According to PBE, WTi3CN3 (P3m1) (+1.5% uniaxial strain along [11-20]) has a ⟨ε⊥⟩ of -0.288 %.